Formula, Space group, Theory, Result
SrAgAu2Ga, I-4m2, r2SCAN, elastic constant (C11) 81.8 GPa; elastic constant (C12) 61.0 GPa; elastic constant (C13) 69.8 GPa; elastic constant (C33) 110 GPa; elastic constant (C44) 7.0 GPa; elastic constant (C66) 15.8 GPa
Fe2Pt5, C2/c, r2SCAN, elastic constant (C46) -22.2 GPa
Ta3NiB3, Cmcm, r2SCAN, elastic constant (C44) 194 GPa; elastic constant (C55) 227 GPa; elastic constant (C66) 234 GPa
Er1 Ga4 Ni1, #63, r2SCAN, elastic constant (C11) 175 GPa; elastic constant (C12) 51.9 GPa; elastic constant (C13) 85.8 GPa; elastic constant (C22) 194 GPa; elastic constant (C23) 61.0 GPa; elastic constant (C33) 149 GPa
Nb2 Ti3 Zr2, #12, r2SCAN, elastic constant (C11) 131 GPa; elastic constant (C12) 95.7 GPa; elastic constant (C13) 98.4 GPa; elastic constant (C22) 135 GPa; elastic constant (C23) 87.5 GPa; elastic constant (C33) 136 GPa
inverse spinel nickel aluminate, #74, r²SCAN+U, elastic constant (C44) 149 GPa; elastic constant (C55) 137 GPa; elastic constant (C66) 87.4 GPa
Ca1 S4 Tm2, #62, r2SCAN, elastic constant (C44) 23.7 GPa; elastic constant (C55) 37.9 GPa; elastic constant (C66) 46.9 GPa
Sr2SnSeS3, Ama2, r²SCAN+rVV10, elastic constant (C44) 13.6 GPa; elastic constant (C55) 13.3 GPa; elastic constant (C66) 21.5 GPa